DFT results

1. substitutionally Sb-doped Σ9 (221)[1-10] symmetric tilt boundary in fcc Cu, boundary decorated with one Sb atom per 0.39 nm², elongated along its normal at 0 K with the cross-section held fixed, bicrystal cell of 80 sites, smallest width 5.1 Å, interboundary distance 12 Å, strain computed from the undecorated bicrystal's length: r²SCAN distance between the Cu–Cu neighbours stretched most by the load at 0% strain 2.57 Å, radius of the largest cavity at a strain of 0%, from its centre to the nearest nucleus 2.0 Å